{"formula": "hydroxylated bixbyite In2O3(111) surface with 3.4 bridging OH/nm²", "case": "band of the O-H stretch of OH bonded to Hf and In (one mode per cell) at the reacting site after the step O-H* + HfCl4 → O-HfCl3* + HCl, in-plane cell area of 1.8 nm²", "xc": "DFT-PBEsol", "remark": "the product may have lower forms", "bond length averaged over the stretching bonds [Å]": 0.978}
{"formula": "indium gallium zinc oxide", "sg": "P2/m", "case": "Sn_In–V_Zn complex, Ga and Zn ordered in rows, charge 0, spin 1/2, on the In site with 6 O at a mean 2.19 Å, about C1 symmetry, nucleus: Ga with 4 O at 1.82 to 1.89 Å, 2.41 Å from the atom with the most spin", "xc": "DFT-HSE06", "remark": "this charge is never the stable one; the isotropic part lacks core polarization", "isotropic hf interaction constant a of ⁶⁹Ga [MHz]": -54.0, "b(⁶⁹Ga) (axial hf term, A∥ = a + 2b) [MHz]": 1.05}
{"formula": "SiH4 adsorbed on Si0.5Ge0.5(100) terminated by OH at every dimer Si and H at every dimer Ge, on alternating sides of the row", "case": "0.82 intact molecules per nm²", "xc": "r2SCAN+rVV10", "remark": "one random arrangement of the alloy", "Bader net charge on the adsorbed molecule or its fragments [e]": 0.01, "vacuum energy level shift on adsorption [eV]": 0.05}
{"formula": "CH3N(C)CH2CH2N(CH)CH3 on Al/Ni-terminated NiAl(110)", "xc": "r2SCAN+rVV10//rev-vdW-DF2", "remark": "the same calculation in rev-vdW-DF2 missed its lab check", "ΔE_form with CH4, NH3 and H2 gases as the energy reference [eV]": 7.77}